Calculated properties

formula	space group	case	theory	remark	result
amorphous In-Ga oxide (In:Ga = 1:5)	-	Ga atom (with a share of the trapped electrons; neighbours O at 1.96, 2.01, 2.02 and 2.11 Å; nearest metal Ga at 2.45 Å; 3.15 Å from the defect) at interstitial H (charge -1; as a hydroxyl; nearest metals Ga at 2.3 Å, Ga at 2.8 Å, Ga at 2.8 Å, Ga at 2.8 Å and Ga at 3.2 Å)	r2SCAN	such values missed their lab check; a learned potential made the glass; the structure isn't a minimum in HSE06; metals trap two of the electrons, and in HSE06 such forms are almost never as stable as charge +1	C_Q (e²qQ/h) of ⁷¹Ga -30.1 MHz; quadrupolar asymmetry parameter ηQ 0.65
HCOOH* → HCOO* + H* on acac-precovered Rh(211) (1.7 acac/nm²)	-	1.78 nm² cell, acac: acetylacetonate	harmonic transition-state theory on r²SCAN+rVV10//rev-vdW-DF2	the same calculation in rev-vdW-DF2 missed its lab check on clean surfaces' barriers; any barrier to entering the layer is left out; the slab's lower magnetic state isn't used	log10 of the reactive uptake coefficient at 300 °C, excluding site blocking by the layer 0.0
amorphous In-Ga oxide (In:Ga = 2:1)	-	In atom (bonded to 5 O; 2.63 Å from the defect) at interstitial H (charge -1; as a hydroxyl; nearest metals In at 2.6 Å, In at 2.6 Å, In at 2.8 Å, In at 2.9 Å and In at 3.3 Å)	HSE06 on r²SCAN geometries	such values missed their lab check, which had only other elements; a learned potential made the glass; metals trap two of the electrons, and in HSE06 such forms are almost never as stable as charge +1	¹¹⁵In NQCC (C_Q) 352 MHz
amorphous ternary oxide containing indium and gallium in a mole ratio of 3 to 1	-	In atom (neighbours O at 2.07, 2.11, 2.15, 2.18, 2.26 and 2.40 Å; nearest metal In at 3.16 Å; 3.19 Å from the defect) at interstitial H (charge +1; as a hydroxyl; nearest metals In at 2.5 Å, In at 2.7 Å, In at 2.9 Å, In at 3.2 Å and In at 3.3 Å)	r²SCAN ΔSCF	not checked against measurements; a learned potential made the glass; without the cell's charged background, about 0.2 eV higher per unit of positive charge	In 3d core-level binding energy shift relative to the In average in the defect-free film 0.10 eV
m-ZrO2	-	native O interstitial (O_i), net spin 1 μB at charge +1 and 0 μB at charge 0	r2SCAN	one charge is never the lowest (negative U); one vibration describes it poorly; such values missed their lab check	effective vibrational energy ħΩ of the charge +1 state along the +1/0 configuration coordinate 24 meV; Huang–Rhys factor S for relaxation in charge state 0 from the geometry of charge state +1 45; effective vibrational energy ħΩ of the charge 0 state along the +1/0 configuration coordinate 32 meV; photoluminescence linewidth at 0 K for recombination of a conduction-band electron with the defect in charge state +1 0.41 eV
amorphous In-Ga-Zn-O (In:Ga:Zn = 1:4:1)	-	O atom (bonded to 1 In and 3 Ga; 3.53 Å from the defect) at an O vacancy (charge +2; the missing O was bonded to 1 In, 1 Ga and 1 Zn; nearest metals Ga at 2.4 Å, Zn at 2.6 Å, In at 2.6 Å, Ga at 2.8 Å and Ga at 2.9 Å)	HSE06 on r²SCAN geometries	such values missed their lab check; a learned potential made the glass	¹⁷O NMR quadrupolar coupling parameter C_Q -1.56 MHz
Bi on Ru's site in amorphous Ru50Ti50	-	mean over sites	RPBE on r²SCAN geometries	not checked against measurements; a learned potential made the glass; some hops end in hardly any well; only 2 sites gave a value; sites were chosen for an easy hop of the host's atom	migration barrier into a neighboring Ru vacancy 0.37 eV
alpha-cristobalite SiO2 (101) surface carrying 4.9 × 10¹⁴ single silanols/cm²	-	band of the antisymmetric W-F stretch of F bonded to W (mixed with the motion of the slab's own bonds; the higher in wavenumber of 2 such; 2 modes per cell) at the reacting site after the step O-SiMe3* + WF6 → O-WF5* + SiMe3F (earlier: SiMe3(NMe2) binds at O-H and loses NMe2 as HNMe2), 1.6 nm² cell	r²SCAN+rVV10	the product may have lower forms	mean length of the bonds involved in the stretch 1.849 Å; Cartesian interatomic force constant along the bond 26.2 eV/Å²
amorphous In-Ga-Zn-O (In:Ga:Zn = 3:1:2)	-	O atom (bonded to 1 In and 3 Zn; 3.10 Å from the defect) at an O vacancy with one H 2.8 Å away (charge -1; as H on metal; the missing O was bonded to 1 In, 1 Ga and 2 Zn; the metals nearest to the vacant site are Ga at 1.5 Å, In at 1.8 Å, Zn at 2.7 Å, Zn at 2.9 Å and Zn at 3.0 Å)	LAK on r²SCAN geometries	such values missed their lab check; a learned potential made the glass; it may ionize in a larger cell; metals trap two of the electrons, and in HSE06 such forms are almost never as stable as charge +1	¹⁷O NMR quadrupolar coupling parameter C_Q 4.45 MHz
dangling bond on a Ga atom back-bonded to two Sb and one O, near the interface between Al2O3 and GaSb(001) terminated by Ga	-	0.2 Å into the GaSb from interface 1, the upper cation-terminated (001) face of GaSb against Al2O3, total charge +1, reaction: Ga-H + H on an anion → bare Ga + H2	HSE06	one path at one site in one model; the reactants have a lower arrangement; not checked against measurements	activation energy of the forward reaction 0.36 eV; energy of the final state relative to the initial state 0.15 eV
reaction AlH(Cp)* → AlH* + (Cp)* on Al/Co-terminated CoAl(110)	-	-	harmonic transition-state theory on rev-vdW-DF2	this method missed its lab check on barriers; an adsorbate's ring lies on the surface, and has nearly left its metal	lg(k_fwd/s⁻¹) at 200 °C 5.6; lg(k_fwd/s⁻¹) at 300 °C 7.0; lg(k_fwd/s⁻¹) at 400 °C 8.0
amorphous Ga2O3	-	Ga atom (neighbours O at 1.79, 1.88 and 1.88 Å; H at 1.62 Å; nearest metal Ga at 3.09 Å; 1.62 Å from the defect) at an O vacancy holding one H (charge +1; as H on metal; the missing O was bonded to 3 Ga; nearest metals Ga at 1.9 Å, Ga at 2.0 Å, Ga at 2.4 Å, Ga at 2.8 Å and Ga at 3.6 Å)	HSE06 ΔSCF on r²SCAN geometries	not checked against measurements; a learned potential made the glass; without the cell's charged background, about 0.2 eV higher per unit of positive charge	Ga 2p core-level binding energy shift relative to the Ga average in the defect-free film 0.17 eV
wurtzite GaN	-	F–Li defect pair (F_i–Li_Ga), charge -2, spin 1/2, about Cs symmetry, nucleus: Ga with 4 N at 1.95 to 1.97 Å, 2.66 Å from the atom with the most spin	r²SCAN on HSE06 geometries	the isotropic part lacks core polarization; in a test radical the isotropic part was over 25% off the all-electron value	isotropic hyperfine parameter a(⁶⁹Ga) -31.9 MHz; ⁶⁹Ga anisotropic hyperfine parameter b (A∥ = a + 2b) 0.74 MHz
Ge	Fd-3m	interstitial Co at the coherent twin boundary on (111), charge +1	HSE06 on r²SCAN geometries	not checked against measurements	segregation energy for the most stable site in the planar fault, with negative values meaning binding 0.167 eV
NbOI2-type NbOClI monolayer, Cl above / I below	-	in a form with the cell's two metals shifted opposite ways, on its own relaxed lattice	r2SCAN	not checked against measurements	energy change on going from the polar form to this one 1.93 meV per 8-atom cell
amorphous ternary oxide containing indium and gallium in a mole ratio of 1 to 1	-	O atom (bonded to 3 In and 1 Ga; 2.71 Å from the defect) at interstitial H (charge +1; as a hydroxyl; nearest metals Ga at 2.3 Å, Ga at 2.5 Å, In at 2.7 Å, In at 2.8 Å and Ga at 3.3 Å)	HSE06 on r²SCAN geometries	such values missed their lab check; a learned potential made the glass; includes a lasting rearrangement of the glass	¹⁷O NMR quadrupolar coupling parameter C_Q 1.91 MHz
gallium antimonide GaSb	F-43m	in shear on (001) along [110], other stresses relaxed	r2SCAN	-	bond distance r_Ga–Sb (bond with the largest elongation, shear strain 17.5%) 2.777 Å; bond distance r_Ga–Sb (bond with the largest elongation, shear strain 21%) 2.809 Å; bond distance r_Ga–Sb (bond with the largest elongation, shear strain 24.5%) 2.843 Å; bond distance r_Ga–Sb (bond with the largest elongation, shear strain 28%) 2.882 Å; bond distance r_Ga–Sb (bond with the largest elongation, shear strain 31.5%) 2.914 Å; bond distance r_Ga–Sb (bond with the largest elongation, shear strain 35%) 2.905 Å
cleavage of the Ge–O bond by H2O2 (O–O bond retained) in water for the Ge(SiH3)3-OH cluster model of SiGe	-	3 further explicit waters, etchant at 1 mol/L, direct path with no adduct	r²SCAN-D4/SMD//B3LYP-D4	this method missed its lab check; the change with temperature is unreliable	log10 of the Eyring rate constant per bond (s⁻¹) at 80 °C and 1 M etchant -1.1
IrO(hfac)* → Ir(hfac)* + O* on Ir(100)	-	hfac: hexafluoroacetylacetonate	r²SCAN+rVV10//rev-vdW-DF2	the same calculation in rev-vdW-DF2 missed its lab check; the barrier may be far too high, as the path may not begin at the reactant's lowest pose	ETS − EIS, with the adsorbed reactant as initial state 0.69 eV
elementary step H2O2* → OOH* + H* on PF3-covered Mo(110) with 3.6 preadsorbed PF3 per nm²	-	1.12 nm² cell	rev-vdW-DF2	this method missed its lab check on clean surfaces' barriers; only an estimate, as no saddle converged; a reactant or product has no intact minimum	apparent activation energy relative to the gas-phase reactant -0.95 eV
perovskite-phase BaTiO3 with Nd occupying 6 of the Ba sites and Al occupying 6 of the Ti sites in 8 formula units	-	one quasi-random cell, stress-free, space group Ama2	r²SCAN+rVV10	not checked against measurements	average bond length dav of Ti 1.939 Å; length of the shortest bond to any titanium atom 1.925 Å; Ti effective coordination number 6; greatest distance of any Ti atom from its ideal site 0.03 Å; greatest distance of any O atom from its ideal site 0.41 Å
4H-SiC	P63mc	Re on Si's site, 4H polytype, charge -1, on the Si site with 4 C at 1.89 to 1.90 Å, atom: C with 3 Si at 1.86 Å and 1 Re at 2.03 Å, 2.0 Å from the defect	HSE06 ΔSCF on r²SCAN geometries	such values missed their lab check	ΔEB(C 1s) relative to the same site in the perfect lattice -0.76 eV; C 1s core-level binding energy shift relative to the average over C sites in the perfect crystal -0.74 eV
anatase TiO2	I41/amd	Sc on Ti's site, charge 0, spin 1/2, about C2v symmetry, nucleus: O with 3 Ti at 1.92 to 2.00 Å, 2.69 Å from the atom with the most spin, mean of 4 alike	PBEsol on HSE06 geometries	a lower, rearranged state exists	isotropic ¹⁷O HFCC -7.26 MHz; ¹⁷O anisotropic hfi parameter (A∥ − a)/2 -10.6 MHz; ¹⁷O quadrupolar coupling constant CQ -1.13 MHz; Voronoi atomic spin population ρ 0.067 electrons
amorphous InGaZnO4	-	Ga atom (bonded to 4 O; 3.51 Å from the defect) at an O vacancy (charge +2; the missing O was bonded to 4 Zn; nearest metals Zn at 2.3 Å, Zn at 2.4 Å, Zn at 2.4 Å, Zn at 3.3 Å and Zn at 3.4 Å)	r2SCAN	not checked against measurements; a learned potential made the glass; without the cell's charged background, about 0.2 eV higher per unit of positive charge; with the core hole its sign may differ	initial-state ΔBE(Ga 1s) vs. the Ga mean in the defect-free film -0.09 eV; Ga 1s BE shift (initial state only, same atom, defective minus pristine) 0.05 eV